Simulation summary

LiAg2Ge (Fm-3m, cubic)
functional: r2SCAN
mean Bader basin volume (Li): 3.5 Å³
mean Bader basin volume (Ag): 20.7 Å³
mean Bader basin volume (Ge): 19.4 Å³

CaLaSi3 (Cmcm, orthorhombic)
functional: r2SCAN
mean Bader charge (Ca): 1.32 e
mean Bader charge (La): 1.37 e
mean Bader charge (Si): -0.90 e

Rh2Al9 (P21/c, monoclinic)
functional: r2SCAN
elastic constant (C46): 0.1 GPa

CaRh2Ga3 (Cmcm)
functional: r2SCAN
colour CIELAB (L*): 79
colour CIELAB (a*): -2
colour CIELAB (b*): 12
colour CIELAB (C*): 12

C3H10N9NaO5 (Pc)
functional: r2SCAN+rVV10
mean Bader basin volume (Na): 8.4 Å³
mean Bader basin volume (C): 6.7 Å³
mean Bader basin volume (O): 18.2 Å³
mean Bader basin volume (N): 12.9 Å³
mean Bader basin volume (H): 1.8 Å³

Ce2MnCoSb2O2 (Pm, monoclinic)
functional: r2SCAN
calculated band gap with spin-orbit coupling: 0.00 eV

Rh4CuIn3 (P4/mmm)
functional: r2SCAN
colour CIELAB (L*): 78
colour CIELAB (a*): 0.00
colour CIELAB (b*): 4
colour CIELAB (C*): 4

Sc6TeSe3 (P21/m, monoclinic)
functional: r2SCAN
states at the Fermi level per eV per atom of its element (Sc 3d): 0.67
states at the Fermi level per eV per atom of its element (Te 5s): 0.006
states at the Fermi level per eV per atom of its element (Te 5p): 0.039
states at the Fermi level per eV per atom of its element (Se 4p): 0.040